DFT results

| compound | system | functional | remark | result |
|---|---|---|---|---|
| surface reaction Al(CH3)2(ads) + ScI3(ads) → Al(CH3)2I(ads) + ScI2(ads) on Al/Sc-terminated Al3Sc(111) | - | harmonic transition-state theory on rev-vdW-DF2 | this method missed its lab check on barriers; the saddle is only one stage's, and another may be higher; the barrier may be too low, as DFT didn't follow the whole path; DFT didn't follow the whole path | log10 of the forward rate constant in s⁻¹ at 200 °C, per site at unit coverages 2.6; log10 of the forward rate constant in s⁻¹ at 300 °C, per site at unit coverages 4.6; log10 of the forward rate constant in s⁻¹ at 400 °C, per site at unit coverages 5.9; 300 °C reverse rate constant per site at unit coverages, log10(k/s⁻¹) 13.1 |
| amorphous Si3N4 with 4.3 NH2 and 4.3 NH per nm² | reaction Ru(dmbd)(CO)3 → Ru(dmbd)(CO)2* + CO (Ru(dmbd)(CO)3 = tricarbonyl(2,3-dimethylbutadiene)ruthenium) at a full inhibitor layer of butanal (bound by butanal → C4H8O*; 0.9 per nm²), 1.16 nm² cell | rev-vdW-DF2//r2SCAN+rVV10 | not checked against measurements; a spectator ligand has slipped on or left its metal; its edge-sharing tetrahedra may be unusually reactive; one patch of a glass that a learned potential made; the slab has a lower form | reaction energy from the separated reactants to the separated products 1.47 eV |
| gaseous InMe2(nPr) | name: dimethyl(propyl)indium | ωB97M-V//ωB97X-D3(BJ) | - | indium 5p content of the orbital containing the added electron in the relaxed negative ion 57 %; indium 5s content of the orbital containing the added electron in the relaxed negative ion 17 %; carbon 2p content of the orbital containing the added electron in the relaxed negative ion 10 %; hydrogen 1s content of the orbital containing the added electron in the relaxed negative ion 5 %; excess-electron orbital weight outside the occupied free-atom shells (relaxed anion) 7 %; √⟨r²⟩ of the excess-electron orbital at the anion's equilibrium structure 2.4 angstrom |
| CH3NCH2/Rh(111) | - | RPBE//rev-vdW-DF2 | the same calculation in rev-vdW-DF2 missed its lab check on binding energies | harmonic ΔG_ads at 200 °C, 10 Pa 0.71 eV; harmonic ΔG_ads at 300 °C, 10 Pa 0.99 eV; harmonic ΔG_ads at 400 °C, 10 Pa 1.26 eV |